Computed values

Within r2SCAN, an O vacancy in a stack of orthorhombic Hf0.5Zr0.5O2 between W(001) electrodes with 6.0 more O per nm² (interface 1, 2.1 Å from the electrode's outermost plane, site bonded to 1 W and 2 Zr, 7.5×10¹³ /cm²) (remark: one site in one model; not checked against measurements) is found to have a formation energy at the electrode's Fermi level (against O2 molecules) of 4.72 eV, a scavenging energy to move this site's O into the electrode (negative if favourable) (between the electrode's inner atoms) of 4.61 eV and an energy to move this site's O to the nearer interface (negative if favourable) of 0.54 eV.

a single Mo adatom on one layer of pseudomorphic Ta on Mo(110) was studied in PBEsol (remark: not checked against measurements; the added element's arrangement is assumed), where its hopping diffusion barrier in the easiest direction equals 0.499 eV.

Within scalar-relativistic r²SCAN, an isolated pair of neutral He and Ru atoms (lowest electronic state found) is found to have an energy of the next electron configuration found above the lowest (1.5 Å apart) of 0.32 eV, an energy of the next electron configuration found above the lowest (1.6 Å apart) of 0.06 eV, an energy of the next electron configuration found above the lowest (1.8 Å apart) of 0.01 eV, an energy of the next electron configuration found above the lowest (2 Å apart) of 0.07 eV, an energy of the next electron configuration found above the lowest (2.2 Å apart) of 0.12 eV and an energy of the next electron configuration found above the lowest (2.4 Å apart) of 0.08 eV.

Within r2SCAN, Mg on Al's site in Ru2Al3 in I4/mmm (the 2a Al site) (remark: not checked against measurements) is found to have a formation energy relative to that of Mg's most stable site (extreme Ru-rich limit, where a native defect costs no energy) of 0.04 eV, a formation energy relative to that of Mg's most stable site (extreme Al-rich limit, where a native defect costs no energy) of 0.96 eV and a formation energy relative to that of Mg's most stable site (chemical potentials midway between their two extremes) of 0.04 eV.

Within RPBE//r²SCAN+rVV10, the reaction SnH3* + H* → SnH2* + H2(g) (elimination from an adsorbed fragment; the group's H leaves with the other site's H) at neighbouring atoms of two dimers in one row (Ge-SnH3 and Ge-H) on otherwise H-covered Si(001) with a (2×1) reconstruction (in-plane supercell area 2.36 nm²) (remark: not checked against measurements) is found to have a reaction energy (to the separated products, at the best site found) of 0.28 eV.

a free-standing (100) film of 8 cation layers cut from tetragonal (P42/nmc) HfO2 (indexed on a 3.6 × 3.6 × 5.2 Å cell, with 2 H2O taken up on each face per 37 Å² cell) was studied in PBEsol on r²SCAN+rVV10 geometries (remark: not checked against measurements; sensitive to the arrangement of H), where its magnitude of the difference between its faces' vacuum levels equals 0.01 eV.

Within HSE06, a Ti dopant on a Zr site (Ti_Zr) in monoclinic zirconia (charge +2, spin 1, about C1 symmetry, nucleus: O with 1 Ti at 2.17 Å, 2 Zr at 2.19 to 2.20 Å and 3 O at 2.38 to 2.48 Å, 2.47 Å from the atom with the most spin) (remark: a lower, rearranged state exists) is found to have a principal ¹⁷O hyperfine value (smallest in size) of 31.0 MHz, a principal ¹⁷O hyperfine value (middle in size) of 32.4 MHz, a principal ¹⁷O hyperfine value (largest in size) of -138 MHz and a core-polarization part of the isotropic ¹⁷O hyperfine coupling of 48.8 MHz.

Within detailed balance with unit sticking on rev-vdW-DF2, PtO on Pt(111) (remark: this method missed its lab check on binding energies) is found to have a log10 of the desorption rate constant in s⁻¹ (200 °C) of -26.1, a log10 of the desorption rate constant in s⁻¹ (300 °C) of -18.7 and a log10 of the desorption rate constant in s⁻¹ (400 °C) of -13.5.

the 8-formula-unit perovskite SrTiO₃ cell containing 1 Mg and 2 Nb in place of Ti atoms (stress-free P1 cell, most stable ordering found, pseudocubic frame with a ≤ b ≤ c) was studied in LDA (remark: the same calculation in r2SCAN+rVV10 missed its lab check; the cell is polar, so this may be a frozen ferroelectric's response; omits the quantum motion that keeps real SrTiO3 non-polar), where its soft-mode frequency along a equals 70 cm-1, its soft-mode frequency along b equals 70 cm-1, its soft-mode frequency along c equals 137 cm-1, its soft-mode share of the ionic permittivity along a equals 0.25, its soft-mode share of the ionic permittivity along b equals 0.59 and its soft-mode share of the ionic permittivity along c equals 0.30.

An In atom (bonded to 5 O at 2.04 to 2.25 Å) in amorphous mixed oxide of indium, gallium and zinc in the atomic proportions 3:1:2 (quenched structure 4, no defects) was studied in r2SCAN (remark: such values missed their lab check, which had only other elements; a learned potential made the glass), where its quadrupole coupling C_Q of ¹¹⁵In equals 198 MHz and its field-gradient asymmetry η equals 0.78.

An O atom (bonded to 3 Ga at 1.88 to 1.93 Å) in Ga₂O₃ in the amorphous state (quenched structure 3, no defects) was studied in r²SCAN with semicore states (remark: such values missed their lab check; a learned potential made the glass), where its quadrupole coupling C_Q of ¹⁷O equals 5.35 MHz.

Within HSE06, an O vacancy in amorphous In-Ga-Zn oxide (In:Ga:Zn = 2:1:2) (mean over 3 sites with 2 In + 2 Zn around the O site, Fermi level at the conduction band minimum, against ½O2) (remark: a learned potential made the glass; not checked against measurements; some of its traps are shallow in r2SCAN, and may ionise in a larger cell) is found to have a formation energy (charge 0) of 3.51 eV.

Within r2SCAN, titanium nitride (TiN) in Fm3̄m (constant hydrostatic P = 8 GPa, tension ∥ [111], other σ_ij relaxed, σ and ε referenced to the state under P alone) is found to have a strain enthalpy (at 15% tensile strain) of 278.2 meV/atom and a strain enthalpy (at 17.5% tensile strain) of 371.8 meV/atom.

the gas-phase reaction GeCl4(NMe3) → GeCl4 + NMe3 was studied in ωB97M-V//PBE0-D3(BJ) (remark: not checked against measurements), where its bond dissociation enthalpy at 298 K equals 23.0 kJ/mol, its Gibbs energy of reaction at 298 K and 1 bar equals -27 kJ/mol, its Gibbs energy of reaction at 500 K and 1 bar equals -63 kJ/mol and its Gibbs energy of reaction at 700 K and 1 bar equals -97 kJ/mol.

the reaction Si(CH3)(OCH(CH2N(CH3)2)(CH3))* → SiOCH(CH2N(CH3)2)(CH3)* + CH3* on Cu(111) was studied in RPBE//rev-vdW-DF2, where its activation barrier from the adsorbed reactant equals 1.41 eV.

Within transition-state theory on r²SCAN+rVV10, atomic Cu on single-layer graphene (isolated adatom) (remark: this method missed its lab check on barriers; only a scale, as the barrier is under 3 kT) is found to have a rate per path of hopping in the easiest direction (25 °C) of 7.9e+11 s⁻¹, a rate per path of hopping in the easiest direction (100 °C) of 8.2e+11 s⁻¹, a rate per path of hopping in the easiest direction (250 °C) of 8.5e+11 s⁻¹ and a rate per path of hopping in the easiest direction (400 °C) of 8.6e+11 s⁻¹.

An F atom (bonded to C; one of 2 alike) of gaseous carbonyl fluoride (COF2) (molecule in vacuo) was studied in PBEsol ΔSCF on r²SCAN+rVV10 geometries, where its core-level F 1s binding energy (from the vacuum level, calibrated to one measured line) equals 695.48 eV and its core-level F 1s binding-energy shift (relative to F bonded to H in gaseous HF) equals 1.17 eV.

Within ωB97M-V without VV10//ωB97X-D3(BJ), gaseous SiMeI3 (name: triiodo(methyl)silane) is found to have a dipole moment of 1.51 D.

Within r2SCAN, titanium disilicide (TiSi₂) in Fddd (C54, lattice parameters b < a < c, under purely uniaxial tensile stress in the [011] direction) (remark: past the first instability in r2SCAN) is found to have a shortest Si-Si distance (among the unstrained crystal's neighbours, at the highest stress) of 2.58 Å, a longest Si-Si distance (among the unstrained crystal's neighbours, at the highest stress) of 2.91 Å, a shortest Ti-Si distance (among the unstrained crystal's neighbours, at the highest stress) of 2.63 Å and a longest Ti-Si distance (among the unstrained crystal's neighbours, at the highest stress) of 2.93 Å.

hydrogen interstitial in low-density a-InGaZnO₄ with a density of 5.24 g cm⁻³ (site average) was studied in HSE06 (remark: a learned potential made the glass; not checked against measurements; leaves out levels buried in the valence band, so may be too shallow; some of its traps are shallow in r2SCAN, and may ionise in a larger cell), where its filled Kohn-Sham defect level relative to the conduction band minimum (charge -1, as a hydroxyl beside two trapped electrons) equals -1.17 eV.

Within r2SCAN, near-interface W_Ga with added F in a-SiO₂/a-InGaZnO₄ (model 2) (2.5 Å from interface 1 on the amorphous InGaZnO₄ side) (remark: one site in one model; one charge is only metastable; the glass itself may hold the carrier; includes a wider rearrangement of the stack; the same calculation in HSE06 missed its lab check) is found to have a transition level above valence band of amorphous InGaZnO4 (+2/+1) of 1.85 eV.

Y on Hf's site in HfZrO4 in Cmmm was studied in r²SCAN with HSE06 band edges + a polaron self-interaction correction (remark: less sure for a partly filled d or f shell; the host's gap may be too narrow; this method missed its lab check), where its transition level above valence band (0/-1) equals 0.59 eV and its transition level below conduction band (0/-1) equals 4.71 eV.

Within HSE06 on r²SCAN geometries, a Ga atom (bonded to 5 O; 2.93 Å from the defect) at interstitial H (charge +1; as a hydroxyl; nearest metals In at 2.4 Å, In at 2.6 Å, In at 2.7 Å, In at 2.7 Å and Ga at 2.9 Å) in non-crystalline In-Ga oxide of metal composition In:Ga = 2:1 (remark: such values missed their lab check; a learned potential made the glass) is found to have a quadrupole coupling C_Q of ⁷¹Ga of 12.5 MHz.

Within PBEsol, P randomly substituted for Si in tungsten disilicide (WSi₂) in I4/mmm (c = 5.8/100 per lattice site, or 9% relative to Si sites only) is found to have a density of 9.99 g/cm³ and a volume change from the perfect crystal with as many sites (uncertain by 0.5 points or more) of -0.1 %.

monoclinic (P21/c) Hf0.5Zr0.5O2 with Al on 3.12% of the cation sites, Sc on 3.12% of the cation sites and compensating vacancies on 1.56% of the O sites (stress-free, one quasi-random Hf15Zr15AlScO63 cell) was studied in r²SCAN+rVV10, where its mean static permittivity (at fixed strain) equals 18.3, its lowest principal static permittivity (at fixed strain) equals 15.4, its middle principal static permittivity (at fixed strain) equals 19.3 and its highest principal static permittivity (at fixed strain) equals 20.2.

The band of the torsion of CH3 bonded to N (mixed with the skeletal bend at Si bonded to two C, N and O; skeletal bend at Si bonded to four O; 2 modes per cell) at the reacting site after the step O-H* + SiMe3(NMe2) → O-SiMe2(NMe2)* + CH4 on a-SiO₂ surface at a coverage of 4.1 OH/nm² (1.5 nm² per periodic cell) was studied in PBEsol (remark: not checked against measurements; one small patch, and a learned potential made the glass; the product may have lower forms; less sure, as it couples to atoms that were held; rough, from few k-points), where its infrared intensity (per cell, summed over both in-plane directions) equals 44 km/mol.

the aqueous conversion of [NbO(C2O4)(OH)(H2O)2] (distorted octahedral, singlet, ligand bound by 2 carboxyl O) to [NbO(C2HO4)(OH)2(H2O)2] (octahedral, singlet, ligand bound by 1 carboxyl O, protonated at carboxyl O) (balanced by liquid water; ligand, in any protonation state: oxalate) was studied in ωB97M-V/SMD//B3LYP-D4 with no outer waters (remark: not checked against measurements), where its standard Gibbs energy change at 25 °C equals 18.1 kJ/mol.

Within LDA, wurtzite AlN containing 16.7 at.% boron relative to total cations ((0001)-oriented film at -3% epitaxial strain, biaxial, one Al₄₀B₈N₄₈ special quasirandom structure, uniform switching through the hexagonal layered (h-BN-type) phase) (remark: the same calculation in r2SCAN+rVV10 missed its lab check; real films switch at far lower fields) is found to have an intrinsic coercive field from the path's steepest slope (forward) of 51.7 MV/cm and an intrinsic coercive field from the path's steepest slope (backward) of 51.7 MV/cm.

Within rev-vdW-DF2, Ge on In's site beside a vacancy of Se in free-standing monolayer InSe (remark: such values missed their lab check) is found to have a transition level above valence band (0/-1) of 1.17 eV, a transition level below conduction band (0/-1) of 0.29 eV and a transition level relative to the vacuum level (0/-1) of -4.99 eV.

single Ga atom on suspended single-layer 1H-MoS₂ with one V_S in the top face was studied in HSE06+rVV10 on r²SCAN+rVV10 geometries (remark: the same calculation in r2SCAN+rVV10 missed its lab check), where its binding energy (at its deepest site, against the free atom, positive if bound) equals 2.78 eV, its energy relative to the free atom (at the transition state for passing through) equals 2.12 eV, its energy relative to an adatom on the pristine sheet (at its deepest site) equals -1.28 eV and its energy relative to an adatom on the pristine sheet (at the transition state for passing through) equals 3.63 eV.

Within r²SCAN+rVV10, the etch step (*Si)SiF3 → *SiF + SiF2(g) (SiF2 leaving; once the site has reacted with 2 F2) on Si(111) terminated with one F per outermost Si atom (1.15 nm² slab cell) (remark: this method missed its lab check on barriers; an adsorbed atom starts beneath the surface; the saddle may be that of another motion) is found to have an activation barrier of 1.90 eV, a reverse barrier (from the adsorbed products) of 0.29 eV and an overall barrier (largest rise from any state to a later one, desorption included) of 2.04 eV.

Within rev-vdW-DF2//r²SCAN+rVV10, the etch step *RuF5 + *F → RuF6(g) (the Ru is an adatom, and takes F from the terrace) on Ru(0001) with 4.0×10¹⁴ F/cm² on its terrace (1.01 nm² slab cell) (remark: not checked against measurements) is found to have a reaction energy (to the adsorbed product in its lowest form found) of 1.25 eV.